| formula | space group | case | functional | remark | result |
|---|---|---|---|---|---|
| Al0.83Sc0.17N (wurtzite), La content 16.7% of cation sites | - | unstressed, disorder represented by a single Al32Sc8La8N48 quasirandom cell | r2SCAN+rVV10 | - | average AIM (Bader) charge of Al 2.48 e; average AIM (Bader) charge of La 1.79 e; average AIM (Bader) charge of Sc 1.88 e; average AIM (Bader) charge of N -2.27 e |
| In-Ga-Zn oxide (amorphous, 1:2:1 metal atomic ratio) | - | In atom (bonded to 4 O and 1 H; to 5 O without the defect; 1.93 Å from the defect) at an O vacancy holding one H (charge +1; as H on metal; the missing O was bonded to 1 In, 1 Ga and 1 Zn; nearest metals Ga at 1.8 Å, In at 2.1 Å, Zn at 2.5 Å, Ga at 2.8 Å and Zn at 3.4 Å) | LAK on r2SCAN geometries | such values missed their lab check, which had only other elements; a learned potential made the glass | ¹¹⁵In quadrupole coupling C_Q (eQV_zz/h) 42 MHz |
| monoclinic hafnium(IV) oxide | P2_1/c, No. 14 | gold interstitial, charge state +3 | r²SCAN | such values missed their lab check | mean initial-state O 1s binding energy shift of 4 atoms at 2.0 Å from the defect centre, relative to the pristine crystal 2.19 eV; mean initial-state O 1s binding energy shift of 2 atoms at 2.7 Å from the defect centre, relative to the pristine crystal 0.62 eV; mean initial-state O 1s binding energy shift of 2 atoms at 3.1 Å from the defect centre, relative to the pristine crystal 0.68 eV; initial-state ΔBE(O 1s) vs. defect-free crystal (single atom at r = 3.3 Å from defect center) 0.61 eV; mean initial-state O 1s binding energy shift of 2 atoms at 4.5 Å from the defect centre, relative to the pristine crystal 0.84 eV |
| AlHCp adsorbed on Al-terminated γ-TiAl(110) | - | - | rev-vdW-DF2 | this method missed its lab check | ΔE_f (vs. Al(s), CH4(g), H2(g)) 4.58 eV |
| wurtzite zinc monoxide | P6_3mc, No. 186 | substitutional aluminum on the zinc site paired with a zinc-site vacancy, charge -1, atom: O with 3 Zn at 1.88 to 1.89 Å, 2.2 Å from the defect | r²SCAN | - | net Bader charge on O in the ground state -1.24 e; change in O Bader charge relative to the perfect crystal 0.03 e |
| bare Cu(111) slab | - | bis(cyclopentadienyl)cobalt adsorbed on a full inhibitor layer of acetic acid (bound by AcOH → C2H3O2* + ½ H2; 6.7 per nm²), less one molecule per cell,, cell footprint 1.48 nm² | transition-state theory on optB88-vdW//r2SCAN+rVV10 | not checked against measurements; with estimated vibrations | E_a(molecular desorption, 250 °C) in the Arrhenius rate law 0.85 eV; 150 °C rate constant for desorption as the intact molecule, as log10(k/s⁻¹) 6.3; 250 °C rate constant for desorption as the intact molecule, as log10(k/s⁻¹) 8.3; 350 °C rate constant for desorption as the intact molecule, as log10(k/s⁻¹) 9.6 |
| InP(110) (clean surface) | - | surface In atom (bonded to 3 P, and to O of the adsorbate; 0.5 Å below the adsorbate-free surface's top heavy atom) beside intact adsorbed EtOH, adsorbed at an areal density of 0.68/nm² | r2SCAN on r2SCAN+rVV10 geometries | - | In Bader charge (ground state) 1.01 e; final-state partial charge on In from Bader analysis, including the charge of the core hole 1.18 e |
| aqueous conversion of [SiO(H2SiO4)(H3SiO4)(OH)]²⁻ (tetrahedral, singlet, ligand bound by 2 O, protonated at O ×5) to [Si(H2SiO4)2(OH)2]²⁻ (tetrahedral, singlet, ligand bound by 2 O, protonated at O ×4) | - | balanced by liquid water; ligand, in any protonation state: silicate | PBE0-D3(BJ)/SMD//B3LYP-D4 with no outer waters | not checked against measurements | standard Gibbs free energy change at 25 °C 10.1 kJ/mol |
| bare Mo(110) slab | - | reaction MoOCl4 → MoCl4* + O* at a full inhibitor layer of 3-hexyne (bound by hexyne → C6H9* + ½ H2; 3.3 per nm²), cell footprint 1.54 nm² | rev-vdW-DF2//r2SCAN+rVV10 | not checked against measurements; from a constrained structure, not a true saddle | ΔE‡ relative to the separated reactants -1.29 eV; inhibitor-induced shift in transition-state energy (inhibited minus uninhibited surface, each at its best site) 4.37 eV |
| Co(0001) (clean surface) | - | C atom (in CO; bonded to O, and to Co of the surface) of reacted W(CO)6 (split into C5O5W (on Co) and CO (on Co)), adsorbed at an areal density of 1.19/nm² | r2SCAN+rVV10 | other products may be lower | C-O bond distance 1.15 Å; C–Co(surf) bond length 1.74 Å; height above the topmost non-hydrogen atom of the adsorbate-free surface 1.9 Å |
| unmodified gold (111) | - | ordered monolayer of the carboxylic acid C19H38O2 (R-COOH → RCOO* + ½ H2, R = octadecyl), coverage 4.58 molecules nm⁻², 1 per surface cell | optB88-vdW on rev-vdW-DF2 geometries | not checked against measurements; without the herringbone reconstruction | SAM formation energy per molecule vs the unfunctionalized surface and gas-phase precursor (negative if exothermic) -1.90 eV |
| added Ru atom in a-Ga2O3 | - | energetically preferred site of each cell, arithmetic mean over cells | PBEsol on r2SCAN geometries | not checked against measurements; a learned potential made the glass; charge or spin leaves the guest in some cells; this method may prefer other sites; an electronic state is unsure; a charge between them is left out, as it didn't stay on the guest; inside a band | transition level (-/2+) above E_v 2.10 eV |
| amorphous In-Ga-Zn oxide (In:Ga:Zn = 2:2:1) | - | Ga atom (bonded to 4 O; 3.45 Å from the defect) at interstitial H (charge -1; as a hydroxyl; nearest metals Ga at 2.4 Å, In at 2.6 Å, In at 2.7 Å, In at 3.2 Å and In at 3.2 Å) | HSE06 on r2SCAN geometries | such values missed their lab check; a learned potential made the glass; metals trap two of the electrons, and in HSE06 such forms are almost never as stable as charge +1; includes a lasting rearrangement of the glass | ⁷¹Ga QCC (C_Q) -18.8 MHz |
| gas-phase dissociation Ru(OMe)2 → Ru(OMe) + OCH3 | - | - | B2GP-PLYP-D3(BJ)//ωB97X-D3(BJ) | not checked against measurements | bond dissociation energy D_0 3.51 eV |
| zirconium disilicide | Cmcm, No. 63 | zirconium-on-silicon antisite, 4c silicon site, first neighbor another silicon atom 2.60 Å away | RPBE + defect scattering theory | not checked against measurements | Tr(Δρ_0)/(3c) (c → 0) 89.9 μΩ cm per at.% |
| decomposition of SiCl2F* into SiCl2* and F* over Ni/Si-terminated NiSi(010) (lattice constants ordered b < a < c) | - | - | harmonic transition-state theory on r2SCAN+rVV10//rev-vdW-DF2 | the same calculation in rev-vdW-DF2 missed its lab check on barriers | lg(k_fwd/s⁻¹) at 200 °C 7.1; lg(k_fwd/s⁻¹) at 300 °C 8.0; lg(k_fwd/s⁻¹) at 400 °C 8.7; log10 of the reverse rate constant in s⁻¹ at 300 °C, per site at unit coverages 1.5 |
| near-interfacial V_O in an amorphous HfO2/Al2O3 bilayer, both layers amorphous | - | mixed Al/Hf coordination (3 Al, 1 Hf), 1.9 Å inside a-Al2O3 from interface 2 | HSE06 | one site in one model; this method missed its lab check | isotropic 177Hf hyperfine splitting constant of the atom bearing the most spin density, in the +1 charge state 134.2 MHz |
| NiSi2 deposition via Ni(PF3)4(g) + Si2H6(g) → NiSi2(s) + 4 PF3(g) + 3 H2(g) | - | - | optB88-vdW//rev-vdW-DF2 | this method missed its lab check, putting depositions too far uphill | electronic energy change of the reaction, ΔE 0.65 eV; Δ_rG at 200 °C, p_i = 1 bar for every gas -2.86 eV; Δ_rG at 300 °C, p_i = 1 bar for every gas -3.51 eV; Δ_rG at 400 °C, p_i = 1 bar for every gas -4.15 eV |
| chlorine incorporated at one Si lattice site 0.5 Å beneath the Si-terminated (112) surface of MoSi2 (tetragonal) | - | Cl shifts off the site during geometry optimization | RPBE on rescaled rev-vdW-DF2 geometries | the same calculation in rev-vdW-DF2 missed its lab check on pure metals | reaction energy for substituting Cl for Si, consuming HCl(g) and yielding ½ H2(g) and Si(s) 0.10 eV; segregation energy relative to the equivalent site 4.4 Å below the surface (negative if this site is favored) -4.23 eV |
| a parallel bilayer of MoSe2 in AbA BcB stacking | - | at -1% biaxial strain, sites lettered from the bottom, anions in capitals | LDA | not checked against measurements | vertical separation between the closest atomic planes of neighboring layers 3.062 Å; electrostatic potential jump from the vacuum below to the vacuum above -64.4 mV; interlayer shear phonon frequency with the layers treated as rigid 19.7 cm^-1; layer-breathing phonon frequency with the layers treated as rigid 29.8 cm^-1; valence band splitting at the K point (top two bands) 72 meV; site-averaged interlayer electrostatic potential difference φ_upper − φ_lower -60.3 mV |
| Si2N• center near the Si4O5N2/Si(001) interface | - | 3.7 Å into the amorphous Si4O5N2 from interface 2, total charge 0, reaction: N• + H2 → N-H + H | HSE06 | one path at one site in one model; not checked against measurements | E_FS relative to neutral DB + H2(g) -0.52 eV; reaction energy for infinitely separated reactants and products -0.62 eV |
| gaseous BMe2(StBu) | - | name: (tert-butanethiolato)dimethylborane | binary-encounter-Bethe (BEB) theory on Hartree-Fock orbitals with an ωB97M-V threshold | not checked against measurements | maximum total ionisation cross section by electron impact 21.7 Å²; electron impact energy at maximum σ_ion 72 eV |
| first intermediate in the aqueous cleavage of the Al-O bond of [Al(OH)3-OSi(OH)3]⁻ (a cluster model of a silicate of Al) by HF with H3O⁺ | - | 3 further explicit waters, etchant at 1 mol/L, its parts already together, a path on which the metal first binds the new group; at this point: with the bond whole and a new group other than water on the metal | ωB97M-V/SMD//B3LYP-D4 | - | Al(central)–O(leaving) Wiberg index 0.59; intrinsic atomic orbital partial charge on the central aluminum atom 1.60 e; charge of the departing O atom in the intrinsic atomic orbital basis -1.07 e; WBI(Al–F, new bond) 0.56 |
| amorphous InGaZnO4 | - | O atom (bonded to 3 In and 1 Zn; 3.52 Å from the defect) at interstitial H (charge -1; as a hydroxyl; nearest metals Zn at 2.6 Å, Zn at 2.7 Å, In at 2.7 Å, Ga at 3.1 Å and Ga at 3.3 Å) | r²SCAN | not checked against measurements; a learned potential made the glass; metals trap two of the electrons, and in HSE06 such forms are almost never as stable as charge +1; includes a lasting rearrangement of the glass; without the cell's charged background, about 0.2 eV higher per unit of positive charge; with the core hole its sign may differ | O 1s binding energy shift in the initial-state approximation, relative to the O mean in the pristine film 0.31 eV; initial-state chemical shift of the O 1s XPS binding energy from the same atom's defect-free value 0.05 eV |
| amorphous In-Zn oxide (In:Zn = 2:1) | - | In atom (bonded to 6 O; 3.77 Å from the defect) at interstitial H (charge -1; as H on metal; nearest metals In at 1.8 Å, In at 2.1 Å, In at 2.7 Å, Zn at 3.1 Å and Zn at 3.4 Å) | r²SCAN | not checked against measurements; a learned potential made the glass; usually not the lowest form at this charge; without the cell's charged background, about 0.2 eV higher per unit of positive charge; with the core hole its sign may differ | In 1s binding energy shift in the initial-state approximation, relative to the In mean in the pristine film 0.53 eV; initial-state chemical shift of the In 1s XPS binding energy from the same atom's defect-free value 0.08 eV |
| amorphous SiC:H with a hydrogen content of 42 at.% (simulation cell Si40C44H60) | - | reaction Si-Si + HF → Si-F + H-Si of one molecule with one Si-Si bond, attack on one representative Si center with 1 H, 2 C and 1 Si neighbors, breaking its 2.21 Å bond to Si with 3 C and 1 Si neighbors at 88°, 100° and 115° to that bond | rev-vdW-DF2 on r2SCAN+rVV10 geometries | not checked against measurements; the glass is a bond-switching model | energy of the pre-reaction complex relative to the gas-phase molecule and the bare glass -0.35 eV |
| bixbyite dysprosium sesquioxide | - | tantalum interstitial | DD-RSH-CAM | - | Ta–O nearest-neighbour bond length for charge -1 2.31 Å |
| (2×2)-O/Ru(0001) (0.25 ML, hcp hollow) | - | surface Ru atom (bonded to O and 9 Ru, and to Cl of the adsorbate; 1.1 Å below the adsorbate-free surface's top heavy atom; one of 2 alike) beside the adsorbed product of the step HfCl4 → HfCl3* + Cl*, adsorbed at an areal density of 0.99/nm² | r2SCAN ΔSCF on r2SCAN+rVV10 geometries | its lab check passed, but had no case like this; the product may have lower forms | ruthenium 3d5/2 electron binding energy below the Fermi level after calibration against a single experimental peak 280.10 eV; Ru 3d5/2 BE shift from the substrate signal 0.10 eV; initial-state contribution to the Ru 3d5/2 core-level shift relative to the substrate peak 0.18 eV; final-state contribution to the Ru 3d5/2 core-level shift relative to the substrate peak -0.08 eV |
| regular network Al-O bond near the interface of a-InGa3Zn2O8 with an a-Al2O3 overlayer | - | 0.1 Å into the amorphous InGa3Zn2O8 from interface 1, total charge 0, reaction: among the atoms of Al-O + H2, a step that breaks In-O and H-H and forms In-H, Zn-O and O-H | HSE06 | one path at one site in one model; a more direct path may be much lower; not checked against measurements | transition-state energy relative to the isolated neutral site and gas-phase H2 2.24 eV |
| amorphous-state AlF3 | - | reaction Al(HCOO)* + F* + HCOOH(g) → Al(HCOO)2* + HF(g) at a top Al atom (originally bonded to 5 F), simulation cell with a 1.39 nm² cross-section parallel to the surface | HSE06-D3(BJ)//r2SCAN+rVV10 | not checked against measurements; a state may be metastable; one site of one small amorphous model | energy change on ligand uptake 0.35 eV |
| Si(001) 2×1 surface, H-terminated away from the reaction site, with one C atom in the nearest top-layer site of the same kind not bonded to the reaction site | - | reaction Ge2H6(g) → GeH3* + GeH3* (dissociative adsorption) at the two atoms of one dimer (bare Si and bare Si), cell cross-section 2.36 nm² parallel to the surface | r2SCAN+rVV10 | not checked against measurements | E_ads before reaction (negative = bound) -0.47 eV; reaction energy relative to the separated reactants, product at the best site found -2.66 eV |
| wurtzite-type ZnO with sodium substituted on 4.17% and scandium on 4.17% of the cation sites | - | fully relaxed, one Zn44Na2Sc2O48 SQS, lowest unconstrained polarization switching pathway found for 48 f.u. | HSE06 on r2SCAN+rVV10 geometries | - | calculated band-gap energy (at the transition state) 2.7 eV |